First-principles data

| Crystal | System | Method | Remark | Result |
|---|---|---|---|---|
| gas-phase reaction Ru(tBu-amd)2(CO)2 + NH3 → Ru(NH2)(tBu-amd)(CO)2 + HtBu-amd | tBu-amd: N,N'-di-tert-butylacetamidinato | ωB97M(2)//PBE0-D3(BJ) | not checked against measurements; the saddle lies below the separated products; the barrier from the reactants' complex may be much higher | one-step enthalpic barrier at 298 K, measured from the isolated reactants 72.9 kJ mol⁻¹ |
| gas-phase reaction Ti(OEt)4 + H2S → Ti(OEt)3(SH) + EtOH | - | CCSD(T)//PBE0-D3(BJ) | not checked against measurements; the saddle lies below the separated products; the barrier from the reactants' complex may be much higher | one-step enthalpic barrier at 298 K, measured from the isolated reactants 23.4 kJ mol⁻¹ |
| gas-phase formation of Zr(NH2NH)Cl3 and HCl from ZrCl4 and N2H4 by protonolysis | - | ωB97M-V//ωB97X-D3(BJ) | this method missed its lab check on activation energies; the saddle lies below the separated products | activation enthalpy at 298 K relative to the separated reactants on the singlet surface 10.4 kJ mol⁻¹ |
| abstraction MoI4(g) + H(g) → MoI3(g) + HI(g) | - | PBE0-D3(BJ)//ωB97X-D3(BJ) | the same calculation in ωB97M-V missed its lab check on activation energies; a lower saddle may exist | enthalpic barrier on the quartet potential energy surface at 298 K with respect to infinitely separated reactants -61.1 kJ mol⁻¹ |
| the gas-phase ligand exchange WOCl4 + SiH3N(CH3)2 → WO(N(CH3)2)Cl3 + SiH3Cl | - | r2SCAN-D4//ωB97X-D3(BJ) | not checked against measurements | activation enthalpy at 298 K relative to the separated reactants on the singlet surface 19.8 kJ mol⁻¹ |
| the gas-phase reaction Si(CH3)3(NHSi(CH3)3) + Si(CH3)(OSiH3)3 → Si(CH3)4 + Si(CH3)3(NHSi(OSiH3)3) | second reactant: a molecular model of a methyl; surface modeled: a low-k organosilicate | PBE0-D3(BJ)//ωB97X-D3(BJ) | not checked against measurements | activation enthalpy at 298 K relative to the separated reactants on the singlet surface 225.0 kJ mol⁻¹ |
| gas-phase reaction Fe(Me-amd)3 + H2O → Fe(OH)(Me-amd)2 + HMe-amd | Me-amd: N,N'-dimethylacetamidinato | ωB97M-V//PBE0-D3(BJ) | not checked against measurements; the saddle lies below the separated products; a ground state's spin is unsure; the barrier from the reactants' complex may be much higher | one-step enthalpic barrier at 298 K, measured from the isolated reactants 7.8 kJ mol⁻¹; one-step Gibbs activation energy at 298 K and 1 bar with respect to the free reactants 61 kJ mol⁻¹; one-step Gibbs activation energy at 500 K and 1 bar with respect to the free reactants 97 kJ mol⁻¹; one-step Gibbs activation energy at 700 K and 1 bar with respect to the free reactants 133 kJ mol⁻¹ |
| SiHCl3 + Si2H6 → SiH3SiHCl2 + SiH3Cl (silylation, gas phase) | - | ωB97M-V//ωB97X-D3(BJ) | not checked against measurements | activation enthalpy at 298 K relative to the separated reactants on the singlet surface 241.7 kJ mol⁻¹ |
| gas-phase reaction GaCl2(OiPr) → GaCl2(OH) + propene | - | ωB97M(2)//PBE0-D3(BJ) | not checked against measurements | enthalpy of activation at 298 K (one step) 240.2 kJ mol⁻¹ |
| gas-phase reaction AlH2(OEt) → AlH2(OH) + C2H4 | - | ωB97M(2)//PBE0-D3(BJ) | not checked against measurements | enthalpy of activation at 298 K (one step) 267.6 kJ mol⁻¹ |